First-principles data

GGA-PBEsol predicts that O6 Pb2 Ti1 Zr1 (space group Pmm2) ((100) plane strained biaxially by -0.5%) has a cell parameter a of 4.019 Å, a lattice constant b of 7.895 Å, a c lattice constant of 4.243 Å, a mass density of 8.012 g/cm³, a ⟨d_NN⟩ of 2.031 Å and a d_min(O–first shell) of 1.767 Å.